Al2Y (space group Fd-3m), r2SCAN structure; PBEsol + Boltzmann transport with a constant relaxation time (remark: the same calculation in r2SCAN missed its lab check on Hall coefficients for a constant mean free path); ordinary low-field Hall coefficient R_H at 295 K (negative for electrons): 3.30 ×10⁻¹⁰ m³/C
Sn5La2 (space group Cmmm, #65), relaxed using the r2SCAN functional, a the shortest axis and b the longest; r2SCAN + spin-orbit coupling + Boltzmann transport with a constant relaxation time (remark: the same calculation in r2SCAN missed its lab check on Hall coefficients for a constant mean free path; a component's sign depends on the scattering that is assumed; so anisotropic that a polycrystal's value can lie far from the mean); 295 K ordinary Hall coeff. (low field, B along a, − for electrons, + for holes): -3.39 ×10⁻¹⁰ m³/C; ordinary R_H at 295 K (H ∥ b, low-field limit, negative if electron-like): -0.267 ×10⁻¹⁰ m³/C; ordinary part of the weak-field Hall coefficient at 295 K for H//c (R_H < 0 if electron-like): 7.23 ×10⁻¹⁰ m³/C; ordinary R_H at 295 K (low-field limit, directional average, negative if electron-like): 1.19 ×10⁻¹⁰ m³/C
Mo2C (space group Pbcn), r2SCAN structure, axes a < c < b; r2SCAN + Boltzmann transport with a constant relaxation time (remark: this method missed its lab check on Hall coefficients for a constant mean free path); 295 K ordinary Hall coeff. (low field, B along a, − for electrons, + for holes): -3.54 ×10⁻¹⁰ m³/C; ordinary R_H at 295 K (H ∥ b, low-field limit, negative if electron-like): 0.021 ×10⁻¹⁰ m³/C; ordinary part of the weak-field Hall coefficient at 295 K for H//c (R_H < 0 if electron-like): -2.65 ×10⁻¹⁰ m³/C; ordinary R_H at 295 K (low-field limit, directional average, negative if electron-like): -2.06 ×10⁻¹⁰ m³/C
ZnIr5Mg2B2 (space group P4/mbm, #127), geometry optimized at the r²SCAN level; r2SCAN + spin-orbit coupling + Boltzmann transport with a constant mean free path (remark: the same calculation in r2SCAN missed its lab check; a component's sign depends on the scattering that is assumed; so anisotropic that a polycrystal's value can lie far from the mean); 295 K ordinary Hall coeff. (low field, B along a, − for electrons, + for holes): 2.70 ×10⁻¹⁰ m³/C; ordinary part of the weak-field Hall coefficient at 295 K for H//c (R_H < 0 if electron-like): 1.71 ×10⁻¹⁰ m³/C; ordinary R_H at 295 K (low-field limit, directional average, negative if electron-like): 2.37 ×10⁻¹⁰ m³/C
SnCuNi2 (space group Fm-3m, #225), geometry optimized at the r²SCAN level; PBEsol + Boltzmann transport with a constant mean free path (remark: the same calculation in r2SCAN missed its lab check; the lattice has imaginary phonons at 295 K in one or more functionals); ordinary low-field Hall coefficient R_H at 295 K (negative for electrons): 0.082 ×10⁻¹⁰ m³/C
LiGe (space group I4_1/amd, #141), geometry optimized at the r²SCAN level; LAK + Boltzmann transport with a constant relaxation time (remark: the same calculation in r2SCAN missed its lab check on Hall coefficients for a constant mean free path); 295 K ordinary Hall coeff. (low field, B along a, − for electrons, + for holes): 7.56 ×10⁻¹⁰ m³/C; ordinary part of the weak-field Hall coefficient at 295 K for H//c (R_H < 0 if electron-like): 2.38 ×10⁻¹⁰ m³/C; ordinary R_H at 295 K (low-field limit, directional average, negative if electron-like): 5.83 ×10⁻¹⁰ m³/C
PtBaSi (space group P2_13, #198), geometry optimized at the r²SCAN level; LAK + Boltzmann transport with a constant relaxation time (remark: the same calculation in r2SCAN missed its lab check on Hall coefficients for a constant mean free path); ordinary low-field Hall coefficient R_H at 295 K (negative for electrons): 12.7 ×10⁻¹⁰ m³/C
InPtCa (space group Pnma, #62), crystal structure from r2SCAN, cell edges b, a, c in order of increasing length; r2SCAN + spin-orbit coupling + Boltzmann transport with a constant mean free path (remark: the same calculation in r2SCAN missed its lab check; so anisotropic that a polycrystal's value can lie far from the mean); 295 K ordinary Hall coeff. (low field, B along a, − for electrons, + for holes): 4.66 ×10⁻¹⁰ m³/C; ordinary R_H at 295 K (H ∥ b, low-field limit, negative if electron-like): -4.08 ×10⁻¹⁰ m³/C; ordinary part of the weak-field Hall coefficient at 295 K for H//c (R_H < 0 if electron-like): 3.43 ×10⁻¹⁰ m³/C; ordinary R_H at 295 K (low-field limit, directional average, negative if electron-like): 1.34 ×10⁻¹⁰ m³/C